DFT results

1. Zn3Ga2GeSe4S4 in P-4: HSE06 calculated lowest direct bandgap 2.22 eV, calculated energy gap including spin-orbit interaction 2.03 eV
2. NiAl2S4 in P-3m1: HSE06 calculated lowest direct bandgap 2.34 eV
3. Ga5Cr3O12 in P21/m: r2SCAN+U calculated lowest direct bandgap 2.66 eV
4. Ba2InAsTe2 in Pnma: HSE06 calculated lowest direct bandgap 1.17 eV, calculated energy gap including spin-orbit interaction 1.07 eV
5. K2PdS in Cmcm: r2SCANh calculated lowest direct bandgap 1.27 eV, crystallographic density D_x 3.63 g cm⁻³, energy relative to competing phases 25 meV atom⁻¹
6. ScInSi2Se6 in R3: HSE06 calculated lowest direct bandgap 2.49 eV, calculated energy gap including spin-orbit interaction 2.16 eV
7. Sc3AlO6 in Ia-3: HSE06 calculated lowest direct bandgap 4.80 eV
8. Ca3Sn2GeTe6 in P-3m1: HSE06+D3 calculated lowest direct bandgap 1.31 eV, calculated energy gap including spin-orbit interaction 1.18 eV, crystallographic density D_x 5.53 g cm⁻³, energy relative to competing phases 69 meV atom⁻¹